{"compound": "EuSbO4", "space_group": "P2_1/c", "method": "r2SCAN+rVV10", "calculated minimum direct band gap [eV]": 0.59}
{"compound": "Ca2MnPd7P3", "space_group": "I-4m2", "method": "r²SCAN", "remark": "the magnetic order is undecided", "net magnetization [μB/atom]": 0.0}
{"compound": "(001)-oriented TaMoTe4 surface", "space_group": "Pmn2_1", "method": "RPBE", "E_ads(H) from RPBE [eV]": 0.41}
{"compound": "defect chalcopyrite CdGa2Te4", "space_group": "I-4", "method": "DD-r2SCANH with spin-orbit coupling", "calculated band gap [eV]": 1.7}
{"compound": "Zr3NbC4", "space_group": "C2/m", "system": "neutral C vacancy (V_C)", "method": "PBEsol", "change in total supercell magnetisation on introducing a vacancy [μ_B]": 0.00}
{"compound": "HgZnTe2", "space_group": "I-42d", "method": "r2SCAN+rVV10", "crystallographic density Dx [g/cm3]": 6.94, "signed distance to the hull of all other phases (positive above) [meV per atom]": 3, "E_coh [eV per atom]": 2.20}
{"compound": "(001)-oriented Hf2Ga surface", "space_group": "I4/mcm", "method": "r²SCAN", "electron work function [eV]": 4.6}
{"compound": "Mn4FeGa", "space_group": "Immm", "method": "r2SCAN+rVV10", "ΔHf [eV per atom]": -0.1}
{"compound": "MgAg5Zn4", "space_group": "P4/mmm", "method": "r²SCAN", "ΔHf [eV per atom]": -0.1}
{"compound": "MgCdTe2", "space_group": "P-4m2", "system": "neutral Te vacancy (V_Te), μ_Te at the Te-rich limit", "method": "r2SCAN+rVV10", "formation enthalpy [eV]": 3.2}
{"compound": "CaAl2Si6O16", "space_group": "P1", "method": "r²SCAN", "net magnetization [μB/atom]": 0.0}
{"compound": "Ca3Au4", "space_group": "R-3", "method": "r²SCAN", "ΔHf [eV per atom]": -0.8}